Simulation summary

Y$_{3}$RhAu intermetallic (R3, no. 146)
functional: DFT-r2SCAN
spin polarization of the current (negative for minority spin): 0.0 %
minimum plasma frequency over all directions: 1.26 eV
maximum plasma frequency over all directions: 1.75 eV
ρ$_{0λ}$: 33.4 10⁻¹⁶ Ω m²
ρ × λ (best axis): 24.3 10⁻¹⁶ Ω m²
resistivity scaling figure of merit ρ$_{0}$ × λ (worst axis): 41.0 10⁻¹⁶ Ω m²

BaPdGe3 (I4mm)
functional: DFT-r2SCAN
ρ: 7.03 g/cc
energy above the convex hull of competing phases: -39 meV atom⁻¹
cohesive energy E$_{c}$: 4.14 eV atom⁻¹
Fermi-level density of states: 0.35 per eV per atom